LAK on r2SCAN geometries predicts that an O atom (bonded to 2 In and 1 Ga; to 2 In and 1 Zn without the defect; 2.35 Å from the defect) at an O vacancy holding one H (charge +1; as H on metal; the missing O was bonded to 2 In and 1 Ga; nearest metals Ga at 1.9 Å, In at 2.4 Å, In at 2.9 Å, Zn at 3.3 Å and Zn at 4.0 Å) in a-InGaZnO4 at a low density of 4.75 g/cm³ (remark: such values missed their lab check; a learned potential made the glass) has a C_Q (e²qQ/h) of ¹⁷O of 5.37 MHz.

r2SCAN meta-GGA gives an O atom (bonded to 1 In and 2 Ga; 2.41 Å from the defect) at interstitial H (charge -1; as H on metal; nearest metals In at 1.7 Å, In at 2.1 Å, Zn at 2.9 Å, Ga at 3.0 Å and In at 3.1 Å) in amorphous indium gallium zinc oxide with an atomic ratio of In:Ga:Zn = 4:2:3 (remark: such values missed their lab check; a learned potential made the glass; usually not the lowest form at this charge) a C_Q (e²qQ/h) of ¹⁷O of 4.30 MHz and a η (EFG) of 0.15.

r2SCAN meta-GGA predicts that an O atom (of a hydroxyl; neighbours Zn at 1.99 Å (which has 4 O), In at 2.16 Å (6 O), In at 2.51 Å (6 O); H at 0.971 Å; 0.97 Å from the defect) at interstitial H (charge +1; as a hydroxyl; nearest metals Zn at 2.3 Å, In at 2.5 Å, Zn at 2.6 Å, In at 2.6 Å and In at 2.8 Å) in amorphous indium gallium zinc oxide with an atomic ratio of In:Ga:Zn = 2:2:1 (remark: such values missed their lab check; a learned potential made the glass) has a C_Q (e²qQ/h) of ¹⁷O of -5.96 MHz and a η (EFG) of 0.46.

r2SCAN meta-GGA gives an O atom (bonded to 2 In and 1 Ga; 2.83 Å from the defect) at interstitial H (charge -1; as a hydroxyl; nearest metals Zn at 2.4 Å, Zn at 2.5 Å, Zn at 2.8 Å, In at 2.9 Å and Ga at 2.9 Å) in amorphous indium gallium zinc oxide with an atomic ratio of In:Ga:Zn = 1:3:2 (remark: such values missed their lab check; a learned potential made the glass; metals trap two of the electrons, and in HSE06 such forms are almost never as stable as charge +1) a C_Q (e²qQ/h) of ¹⁷O of 4.43 MHz and a η (EFG) of 0.55.

LAK on r2SCAN geometries gives an O atom (bonded to 2 In and 1 Ga; 2.95 Å from the defect) at interstitial H (charge -1; as a hydroxyl; nearest metals In at 2.3 Å, Zn at 2.4 Å, In at 2.6 Å, In at 2.7 Å and In at 3.4 Å) in amorphous indium gallium zinc oxide with an atomic ratio of In:Ga:Zn = 4:1:1 (remark: such values missed their lab check; a learned potential made the glass; it may ionize in a larger cell; metals trap two of the electrons, and in HSE06 such forms are almost never as stable as charge +1; includes a lasting rearrangement of the glass) a C_Q (e²qQ/h) of ¹⁷O of 3.25 MHz.

r2SCAN with semicore states gives an O atom (bonded to 2 In and 1 Ga at 1.82 to 2.17 Å) in amorphous indium gallium zinc oxide with an atomic ratio of In:Ga:Zn = 2:1:1 (defect-free quenched configuration #7) (remark: such values missed their lab check; a learned potential made the glass) a C_Q (e²qQ/h) of ¹⁷O of 4.86 MHz.

HSE06 on r2SCAN geometries predicts that an O atom (bonded to 2 In and 1 Ga; 3.38 Å from the defect) at interstitial H (charge -1; as H on metal; nearest metals In at 1.8 Å, In at 2.0 Å, Ga at 2.8 Å, In at 3.0 Å and Ga at 3.1 Å) in amorphous InGaO_x (In/Ga = 3/1) (remark: such values missed their lab check; a learned potential made the glass; usually not the lowest form at this charge) has a C_Q (e²qQ/h) of ¹⁷O of 4.18 MHz.

r2SCAN meta-GGA gives an O atom (bonded to 3 In and 1 Zn; 3.91 Å from the defect) at an O vacancy (charge +2; the missing O was bonded to 1 In and 3 Zn; nearest metals Zn at 2.3 Å, Zn at 2.3 Å, Zn at 2.5 Å, In at 2.5 Å and Zn at 3.0 Å) in amorphous InZnO_x (In/Zn = 1/1) (remark: such values missed their lab check; a learned potential made the glass) a C_Q (e²qQ/h) of ¹⁷O of 1.71 MHz and a η (EFG) of 0.73.